Simulation summary

At the PBE level, orthorhombic Mg1 O5 Si1 Sn1 (Amm2) (+2.4% uniaxial deformation along [001], cell otherwise fixed) shows a ΔE vs. the undeformed cell of 5.806 meV per atom and a uniaxial tensile stress (negative in compression) of 6.618 GPa.